{"formula": "Sr2MgS3(10-10)", "sg": "No. 164", "case": "slab thickness = 14.0 Å", "xc": "PET-OMat-S (machine-learned potential)", "E_surf [J/m2]": 0.8}
{"formula": "Ga7AlN6As2", "sg": "No. 156", "case": "zinc replacing gallium (Zn_Ga) (site 4 of 7), on 1 of 21 sublattice sites", "xc": "r²SCAN", "substitutional energy [eV]": -0.7}
{"formula": "InGa2Se3", "sg": "No. 12", "xc": "rev-vdW-DF2", "volume [Å^3/atom]": 26}
{"formula": "Fe2Co3Sb4", "sg": "No. 8", "xc": "GGA-PBEsol", "crystallographic density D_x [g/cm³]": 8.558, "average nearest-neighbor distance ⟨d_NN⟩ [Å]": 2.487, "lattice parameter along the a axis [Å]": 13.19, "b-axis lattice constant [Å]": 3.440, "length of lattice vector c [Å]": 9.304, "conventional-cell β [°]": 134.5}
{"formula": "PtNiCu2", "sg": "No. 119", "xc": "DFT-LDA", "remark": "doubtful: it includes the strain energy of another functional's geometry", "formation energy per atom [eV atom⁻¹]": -0.1}
{"formula": "Mn4AlC2As", "sg": "No. 187", "case": "zinc replacing arsenic (Zn_As), on 1 of 4 sublattice sites", "xc": "r²SCAN", "remark": "doubtful", "net spin magnetic moment per cell [μB]": 39.03}
{"formula": "La2Ir2Pt2P3", "sg": "I-4m2", "case": "(100) surface, 8.2 Å film", "xc": "optB88-vdW", "work function φ [eV]": 4.2}
{"formula": "Ta3FeCo7Sn", "sg": "No. 160", "xc": "PET-OMat-S (machine-learned potential)", "formation energy per atom [eV atom⁻¹]": -0.2}
{"formula": "CsBeCl3(110)", "sg": "No. 12", "case": "slab thickness = 20.9 Å", "xc": "GGA-PBEsol", "computed direct band gap [eV]": 5.526}
{"formula": "PtAl3(100)", "sg": "No. 62", "case": "slab thickness = 10.2 Å", "xc": "HSE12s", "work function φ [eV]": 4.2}
{"formula": "stannite Cu2ZnGeS4", "sg": "I-42m", "observed": "band gap = 2.25 eV (stannite, 300 K, direct)", "xc": "HSE", "computed maximum gap around the Fermi energy [eV]": 1.700, "computed ε(lowest unoccupied) − ε(highest occupied) [eV]": 1.700}
{"formula": "HfV2WN2", "sg": "P4mm", "case": "(110) surface, 6.5 Å film", "xc": "MACE-MPA-0 (machine-learned potential)", "E_surf [J/m2]": 1.8}
{"formula": "ScCu3Ag2", "sg": "No. 160", "xc": "PET-MAD-S 1.6 (machine-learned potential)", "bulk modulus B [GPa]": 92}
{"formula": "NpAl3", "sg": "No. 221", "case": "neutral neptunium-on-aluminum antisite (Np_Al), 32 atoms/cell", "xc": "vdW-DF2", "remark": "doubtful: the moment doesn't fit the electron count, so bands are partly filled on this k-mesh", "net spin magnetic moment per cell [μB]": 0.642, "maximum site-projected spin moment [μB]": 3.629}
{"formula": "Co3Pt2Pd2Ni", "sg": "P-4m2", "case": "Cu substituting for Pd, 1 in 8", "xc": "r²SCAN", "substitutional energy [eV]": 0.2}
{"formula": "Ag6GeSO8", "sg": "No. 141", "xc": "AM05", "remark": "doubtful: it includes the strain energy of another functional's geometry", "formation energy per atom [eV atom⁻¹]": -0.7}